Computed values

With r2SCAN on r2SCAN+rVV10 geometries, we obtain for a surface Ir atom (bonded to O and 9 Ir, and to Cl of the adsorbate; 1.2 Å below the adsorbate-free surface's top heavy atom) beside reacted MoOCl4 (split into Cl3MoO (on Ir and O) and Cl (on Ir)) on Ir(111) with a quarter monolayer of O adsorbed at fcc hollows in a (2×2) pattern (adsorption density 0.98 nm⁻²) (remark: other products may be lower) an initial-state Bader charge of Ir (no core hole) of 0.29 e and a Bader charge of Ir with the core hole (hole charge included) of 0.13 e.